r2SCAN predicts that Pb2Pd3Ge (R-3m) has an average DOS within approximately ±0.2 eV of the Fermi level of 0.445 states/eV per atom.

LDA gives Cs2AgBiF6 (Fm-3m) (remark: doubtful) a frequency of the lowest Γ-point optical mode (negative values denote imaginary frequencies) of -49.61 1/cm.